DFT results

Compound  Case  Theory  Remark  Log10 of the backward rate constant in s⁻¹ (300 °C, per site at unit coverages)
HCOOH(a) → CHOH(a) + O(a) on Ru(0001) precovered with 1.3 2,3-dimethylbutadiene/nm²  1.59 nm² cell, dmbd: 2,3-dimethylbutadiene  harmonic transition-state theory on optB88-vdW//rev-vdW-DF2  the same calculation in rev-vdW-DF2 missed its lab check on clean surfaces' barriers; an adsorbed state may be short-lived  2.7